DFT results

* orthorhombic ordered LiCl₀.₅I₀.₅ (space group Amm2): rev-vdW-DF2 me* 0.42 m0
* tetragonal FeCo₃ (space group P4/mmm): DFT (r2SCAN) (remark: not the ground state) density of states N(E) averaged over approximately EF ± 0.4 eV 0.990 states/eV per atom, near-EF spin polarization -34.00 %, maximum site-projected spin moment 2.949 μB